Crystal  Symmetry  Case  Method  Remark  Result
amorphous In-Ga-Zn oxide (In:Ga:Zn = 2:3:1)  -  O atom (neighbours Ga at 1.81 Å (which has 3 O), Ga at 1.87 Å (4 O), In at 2.25 Å (5 O); 2.86 Å from the defect) at an O vacancy (charge +1; the missing O was bonded to 2 Ga and 1 Zn; nearest metals Ga at 1.8 Å, Ga at 1.8 Å, Zn at 2.7 Å, Ga at 3.5 Å and Zn at 3.5 Å)  HSE06 on r2SCAN geometries  not checked against measurements; a learned potential made the glass; this form is never the stable one in HSE06  isotropic ¹⁷O hyperfine constant a$_{iso}$ -20.3 MHz; principal value of A(¹⁷O) with the smallest magnitude -7.0 MHz; principal value of A(¹⁷O) with the second-largest magnitude -7.4 MHz; principal ¹⁷O hyperfine coupling constant of largest magnitude -46.5 MHz
(101) face of alpha-cristobalite SiO$_{2}$ carrying 4.9 hydroxyls per square nanometre as single silanols  -  Hf atom (in C12H34HfN4; bonded to 4 N, and to O of the surface) of reacted Hf(NEtMe)4 (turned into C12H34HfN4 (with H2 from the slab, on O)), areal coverage of 0.61 per square nanometer  HSE06 ΔSCF on r2SCAN+rVV10 geometries  not checked against measurements; other products may be lower; less sure for a transition metal in a compound  Hf 4f7/2 binding energy shift relative to Hf bonded to 4 N in gas-phase Hf(NEtMe)4 1.79 eV
gas-phase dissociation RhCp(CO)(NMe3) → RhCp(NMe3) + CO  -  -  r2SCAN-D4//ωB97X-D3(BJ)  not checked against measurements  D_0 2.53 eV
initially bare rutile TiO2(110), after replacing 0.9 O per nm² by 2 Cl each  -  1.15 nm² cell  r2SCAN+rVV10  a rebuilt layer, which a real surface needn't reach; sensitive to the slab's thickness  vacuum-referenced VBM of the slab's upper half -8.13 eV; lowest unoccupied eigenvalue of the upper half of the slab, aligned to the vacuum level -5.62 eV
bare Al(111)  -  surface Al atom (bonded to 9 Al, and to B of the adsorbate; 0.2 Å above the adsorbate-free surface's top heavy atom) beside intact adsorbed BCl3, coverage 0.91 per nm²  r2SCAN ΔSCF on r2SCAN+rVV10 geometries  its lab check passed, but had no case like this  Al 2p3/2 XPS peak position on a Fermi-referenced binding-energy scale calibrated with one measured line 72.40 eV; ΔE$_{B}$(Al 2p3/2) relative to the substrate line -0.26 eV; initial-state component of the Al 2p3/2 binding energy shift with respect to the substrate line -0.31 eV; final-state (screening) contribution to the Al 2p3/2 binding energy shift from the substrate line 0.05 eV
non-crystalline HfO$_{2}$ with 6.7 surface OH groups per square nanometer  -  MoCl5 adsorbed on a full inhibitor layer of (dimethylamino)trimethylsilane (bound by SiMe3(NMe2) + H* → SiC3H9* + C2H7N; 2.5 per nm²), less one molecule per cell,, in-plane cell area 1.19 nm², pressure of the gas 10 Pa  transition-state theory on rev-vdW-DF2//r2SCAN+rVV10  not checked against measurements; one patch of a glass that a learned potential made; with estimated vibrations  common logarithm of the fraction of sites occupied by the intact molecule at equilibrium at 400 °C, disregarding reactions -1.8
oxygen vacancy near the a-SiO$_{2}$/a-InGaZnO$_{4}$ interface (model 2)  -  3.4 Å into the amorphous InGaZnO4 from interface 2, total charge 0, reaction: the O vacancy + H2 → 2 H on its cations  r2SCAN+rVV10 + transition-state theory with a kT/h prefactor  one path at one site in one model; not checked against measurements  common logarithm of the forward rate coefficient in s⁻¹, with zero-point correction, at 125 °C 7.2; common logarithm of the forward rate coefficient in s⁻¹, with zero-point correction, at 400 °C 9.7; log10(k$_{rev}$/s⁻¹) with zero-point energy correction at 125 °C 2.8; log10(k$_{rev}$/s⁻¹) with zero-point energy correction at 400 °C 7.2
($\bar{1}$11) face of bare monoclinic ZrO$_{2}$  -  ordered monolayer of the phosphonic acid C4H11O3P (R-PO(OH)2 → RPO3H* + H*, R = butyl, H* on a surface anion)  optB88-vdW on rev-vdW-DF2 geometries  this kind of calculation missed its lab check; at one density or more, a proton has passed between the heads, so the equation gives their average form; at one density or more, protons moved, so the layer isn't quite the equation's product  energetically most favourable coverage on a per-molecule basis, of 2.25 and 4.51 2.25 molecules/nm²
iridium monosilicide  Pnma, orthorhombic  antisite disorder, long-range order parameter S = 0.76, with 1 fully ordered and 0 fully disordered  PBEsol  the lattice partly rebuilt itself on relaxing; a cell changed shape, which a film might not allow  density of states at the Fermi level 0.33 states/(eV atom); excess energy per atom over the defect-free crystal 0.229 eV/atom
zinc blende GeSi  -  substitutional Co impurity at the Ge site  r2SCAN with HSE06 band edges  this method missed its lab check on levels  no-phonon line energy for hole trapping by the defect in charge state -1 0.68 eV; relaxation energy for hole capture in charge state -1 0.31 eV; mean phonon energy of the q → q + 1 hole-capture transition with q = -1 24 meV; lower limit of the Huang-Rhys parameter for hole capture at q = -1 12.8; classical nonradiative hole-trapping barrier (defect charge -1 before capture) 0.11 eV; emission bandwidth at room temperature for hole capture by a center of charge -1 0.31 eV
Si-H bond oxidation by aqueous peracetic acid (Si cluster model Si(SiH$_{3}$)$_{2}$F-H)  -  with 3 extra water molecules treated explicitly, 1 mol L⁻¹ etchant, oxidation via a multistep mechanism  ωB97M-V/SMD//B3LYP-D4  this method missed its lab check  ΔG‡(25 °C, largest rise from reactants or any earlier minimum) 87.1 kJ/mol; log10 of the reaction rate per bond in 1/s from the Eyring equation at 25 °C with 1 M etchant -2.5; common logarithm of the per-bond second-order rate constant k$_{2}$ in L mol⁻¹ s⁻¹ (Eyring theory, 25 °C, infinite dilution) -2.5
a-InGaZnO$_{4}$ (cooling rate 270 K/ps)  -  O atom (bonded to 3 In and 1 Zn at 1.88 to 2.49 Å), no defects, quench #4  r2SCAN with semicore states  such values missed their lab check; a learned potential made the glass  ¹⁷O quadrupolar coupling constant C_Q -2.23 MHz
amorphous In-Ga oxide (In:Ga = 1:2)  -  O atom (bonded to 3 In and 1 Ga; 3.96 Å from the defect) at an O vacancy holding one H (charge -1; as H on metal; the missing O was bonded to 1 In and 3 Ga; nearest metals In at 2.0 Å, Ga at 2.1 Å, Ga at 2.2 Å, Ga at 2.4 Å and Ga at 3.2 Å)  r2SCAN  such values missed their lab check; a learned potential made the glass; metals trap two of the electrons, and in HSE06 such forms are almost never as stable as charge +1  ¹⁷O quadrupolar coupling constant C_Q 1.47 MHz; electric-field-gradient (EFG) asymmetry η 0.17
gas-phase dissociation MeCpH⁺ → MeCp + H⁺  -  parent molecule: 1-methylcyclopentadiene  ωB97M-V//ωB97X-D3(BJ)  not checked against measurements  energy change on dissociation at 0 K 8.99 eV
bare, distorted (100) surface of cubic TaN  -  surface Ta atom (bonded to 5 N, and to Cl of the adsorbate; 0.6 Å below the adsorbate-free surface's top heavy atom) beside reacted Cl2 (split into 2 × Cl (on Ta)), areal coverage of 0.65 per square nanometer  PBEsol ΔSCF on r2SCAN+rVV10 geometries  its lab check passed, but had no case like this; the thin slab distorts; the surface is metastable, as it has a lower form; the slab is probably too thin, so it may be 0.4 eV off; other products may be lower  ΔE$_{B}$(Ta 4f7/2) relative to the substrate line -0.26 eV
hydrogen at an interstitial site near the junction of monoclinic-phase ZrO$_{2}$(001) and amorphous SiO$_{2}$  -  depth of 0.9 Å in amorphous SiO$_{2}$ from interface 1, 1 O neighbor(s) in charge state +1, 1 Si neighbor(s) in charge state -1  TASK  one site in one model; a metastable level in HSE06; includes a wider rearrangement of the stack; the H stays a proton, with its electrons on the stack's own atoms; the same calculation in HSE06 missed its lab check  ε(0/-1) − E$_{VBM}$ (monoclinic ZrO$_{2}$) 1.93 eV
m-Hf$_{0.5}$Zr$_{0.5}$O$_{2}$ (011) slab in vacuum (P21/c, 12 cation layers)  -  interleaved Hf and Zr atomic planes, adsorbate-free  r2SCAN+rVV10  not checked against measurements  surface energy γ (mean of both faces) 1.89 J/m^2; relative energy ΔE referenced to monoclinic P21/c bulk 369.4 meV per cation; vacuum-level difference ΔE$_{vac}$ between the two sides (absolute value) 0.02 eV
intermetallic PtAl  P2$_{1}$3, cubic  free-standing 0.98 nm thick (100) film, 8-atomic-layer slab, Al/Pt termination on both sides, each cleaved 0.92 Å above the next Al/Pt layer, in-plane current along the more conductive <100> direction at 300 K  PBEsol + non-self-consistent spin-orbit coupling on rescaled r2SCAN geometries  not checked against measurements  ballistic Landauer conductance per unit width at μ − E$_{F}$ = -0.2 eV 4.11 G₀/nm; ballistic Landauer conductance per unit width at μ − E$_{F}$ = -0.1 eV 4.54 G₀/nm; ballistic Landauer conductance per unit width at μ − E$_{F}$ = +0.1 eV 4.57 G₀/nm; ballistic Landauer conductance per unit width at μ − E$_{F}$ = +0.2 eV 3.77 G₀/nm
migration of the N atom deeper into W at its (110) surface  -  5.3 N/nm² adlayer (3/cell), weakest-bound atom, subsurface ≤ 2.15 Å deep → 2.15–4.3 Å deep, most stable site of each range, rest on the surface  RPBE + harmonic transition-state theory on rescaled rev-vdW-DF2 geometries and vibrations  not checked against measurements  log₁₀[k(200 °C)/s⁻¹] -8.8; log₁₀[k(300 °C)/s⁻¹] -5.1; log₁₀[k(400 °C)/s⁻¹] -2.4
reaction Rh(acac)(CO)2(g) + 3 NH3(g) → Rh(s) + 3 HCN(g) + 4 CO(g) + 13/2 H2(g)  -  acac: acetylacetonate  CCSD(T) with measured sublimation enthalpies  -  change in enthalpy on reaction, ΔH, at 298 K 7.53 eV
the aqueous cleavage of the Si-O bond of Si(CH3)3-OSiH3 (a cluster model of a low-k organosilicate) by acid hydrolysis with H3O⁺  -  3 further explicit waters, etchant at 1 mol/L, an alternative to the lowest path found, associative path  DLPNO-CCSD(T)/CBS//B3LYP-D4 plus ωB97M-V/SMD solvation  this method missed its lab check; probably too high, as the hydronium must stay beside the bond  ΔG‡(25 °C, largest rise from reactants or any earlier minimum) 105.9 kJ/mol
B in place of one Mo atom 1.2 Å below the Si-terminated hexagonal MoSi2(10-11) surface  -  B relaxes off the site  BEEF-vdW on rescaled rev-vdW-DF2 geometries  the same calculation in rev-vdW-DF2 missed its lab check on pure metals; a host atom moved far off its site; metastable, as the impurity lies lower away from the site  B-on-Mo defect formation energy E$_{f}$ (chemical potentials: gas-phase BH$_{3}$ − 3/2 H$_{2}$ for B, elemental solid for Mo) 2.03 eV
Ru  P63/mmc  Te on Ru's site at the I1 stacking fault on (0001)  PBEsol on r2SCAN geometries  not checked against measurements; the reference site may not be converged  E$_{seg}$ at the site nearest the fault plane, negative for binding -0.546 eV
gas-phase oxidative addition Ru(Me-amd)2(CO) + HCl → RuH(Me-amd)2Cl(CO)  -  Me-amd: N,N'-dimethylacetamidinate  transition-state theory with Eckart tunneling on PBE0-D3(BJ)//ωB97X-D3(BJ)  the same calculation in ωB97M-V missed its lab check on rates; part of the path wasn't followed, so the barrier may be higher; one step's saddle wasn't found in DFT; overstated, as the saddle lies below the reactants; may be far slower at low pressure  log10 of the high-pressure-limit rate constant (cm³ molecule⁻¹ s⁻¹) at 100 °C -11.3; log10 of the high-pressure-limit rate constant (cm³ molecule⁻¹ s⁻¹) at 200 °C -11.6; log10 of the high-pressure-limit rate constant (cm³ molecule⁻¹ s⁻¹) at 300 °C -11.8; log10 of the high-pressure-limit rate constant (cm³ molecule⁻¹ s⁻¹) at 400 °C -11.9
polar orthorhombic (Pca21) ZrO2 with La on 12.5% of the cation sites and compensating vacancies on 3.12% of the O sites, with the dopants filling adjacent cation planes in turn, normal to the polar phase's a axis  -  stress-free, Zr28La4O62 cell, single domain, axis 1 the long one and 3 along the polarization as counted from fluorite  r2SCAN+rVV10  not checked against measurements; a more distorted form of the stress-free polar phase is lower  e$_{33}$ -0.86 C/m²; e$_{31}$ -0.28 C/m²; e$_{32}$ -2.05 C/m²; e$_{15}$ -0.03 C/m²; e$_{24}$ 0.45 C/m²
Hf$_{0.5}$Zr$_{0.5}$O$_{2}$ (polar orthorhombic Pca2₁) doped with Y on 6.25% of the cation sublattice and charge-balanced by vacancies on 1.56% of O sites  -  epitaxially strained to the (001) plane of the polar phase at +2% biaxial strain, in its own lowest-energy orientation, single Hf$_{15}$Zr$_{15}$Y$_{2}$O$_{63}$ SQS  r2SCAN+rVV10  -  effective coordination number of O 3.3; mean interatomic distance from O to its bonded neighbors 2.148 Å
bare RuAl(110)  -  Si atom (in C6H15NSi; bonded to H and N, and to 2 Ru and Al of the surface) of reacted SiH3(NiPr2) (split into C6H15NSi (on Al and Ru) and 2 × H (on Ru)), coverage 1.00 per nm²  RPBE ΔSCF on r2SCAN+rVV10 geometries  not checked against measurements; other products may be lower  Si 2p3/2 binding energy plus the adsorbate-free surface's work function, minus the 2p3/2 binding energy of Si bonded to 3 H and N in gaseous SiH$_{3}$(NiPr$_{2}$) -1.96 eV
($\bar{1}$11) surface of β-ZrF$_{4}$  -  reaction Zr* + 4 F* + 3 CH4(g) → Zr vacancy + ZrF(CH3)3(g) + 3 HF(g) at a top Zr atom (originally bonded to 6 F), 1.80 nm² supercell  ωB97M-V//r2SCAN+rVV10  r2SCAN+rVV10 missed its lab check on which materials etch  total reaction energy per atom removed 10.03 eV
non-crystalline Al$_{2}$O$_{3}$ with 7.2 surface OH groups per square nanometer  -  reaction OH* + BuNH2 → C4H10N* + H2O (BuNH2 = butylamine), in-plane cell area 1.11 nm², pressure of the gas 10 Pa  transition-state theory on HSE06-D3(BJ)//r2SCAN+rVV10  r2SCAN+rVV10 missed its lab check on sticking probabilities; one patch of a glass that a learned potential made; the slab has a lower form  lg(r$_{net}$ / s⁻¹) per site, competing pathways excluded, T = 150 °C -6.0; lg(r$_{net}$ / s⁻¹) per site, competing pathways excluded, T = 250 °C -2.2; lg(r$_{net}$ / s⁻¹) per site, competing pathways excluded, T = 350 °C -1.1; lg(r$_{net}$ / s⁻¹) per site, competing pathways excluded, T = 450 °C -1.1
NH2NH adsorbed on Ir(111) precovered with 1.9 acac per nm²  -  1.61 nm² cell, acac: acetylacetonate  optB88-vdW//rev-vdW-DF2  the same calculation in rev-vdW-DF2 missed its lab check on clean surfaces; the clean surface's cell may differ in width  change in adsorbate binding energy from the clean surface (positive = weakened, negative = strengthened) 0.32 eV
Li/Nb co-doped rocksalt GaN with 12.5% Li and 12.5% Nb on the cation sites  -  fully relaxed Ga$_{36}$Li$_{6}$Nb$_{6}$N$_{48}$ supercell, one special quasi-random structure  HSE06 on r2SCAN+rVV10 geometries  this method missed its lab check  computed band gap (counting any defect levels) 2.37 eV
vacancy of In beside a vacancy of Se in free-standing monolayer InSe  -  -  dielectric-dependent range-separated hybrid r2SCAN  such values missed their lab check  (+/0) charge transition level above the VBM 1.51 eV; (+/0) charge transition level below the CBM 1.67 eV; ε(+1/0) vs. vacuum -5.43 eV; (0/-) charge transition level above the VBM 1.69 eV; (0/-) charge transition level below the CBM 1.49 eV; ε(0/-1) vs. vacuum -5.26 eV